Calculated properties

MgHgSn2As3P (space group P1), +2.25% biaxial strain in the (001) plane
functional: DFT-PBEsol
lowest optical phonon at the zone centre (negative if imaginary): 37.86 cm⁻¹

Ga<sub>2</sub>AlP<sub>3</sub> (space group I-4m2)
functional: DFT-r2SCAN
lowest optical phonon at the zone centre (negative if imaginary): 101.5 cm⁻¹
mean lattice thermal conductivity at 300 K: 49.10 W/(m K)
lattice thermal conductivity across the c axis at 300 K: 52.88 W/(m K)
mean lattice thermal conductivity at 300 K with a single isotope of each element: 50.76 W/(m K)